First-principles data

According to r2SCAN+SOC, the (110) surface of Ca2YAg in P4mm (7.7 Å film) has a work function of 2.88 eV.
At the vdW-DF2 level, a (100)-oriented Co8Pt3 surface in C2/m (film thickness 11.7 Å) shows a work function of 5.09 eV.
At the mBEEF level, a (100)-oriented Co3Ni surface in Pmmn (film thickness 7.9 Å) shows a work function of 4.75 eV.
According to DFT (PBEsol), a (101)-oriented Y5PtAu4 surface in P4/mmm (film thickness 3.5 Å) has a work function of 3.58 eV.
At the r2SCAN meta-GGA level, a freestanding sheet of TaTe2 in P-6m2 (4-layer stack) (remark: doubtful: the cells may differ in a second way, such as a distortion that only some of them made, so their differences needn't come from the stated change) shows a work function of 5.08 eV.
According to DFT-LDA, the (100) surface of TlNi3O6 in C2/m (9.4 Å film) has a work function of 6.56 eV.
At the r2SCAN+rVV10 level, a (10-10)-oriented Mg3NiIn3Ge2 surface in P-62m (film thickness 12.5 Å) shows a work function of 3.94 eV.
According to DFT (PBEsol), a (11-20)-oriented BaYPd2Ga2 surface in P-3m1 (film thickness 6.8 Å) has a work function of 3.31 eV.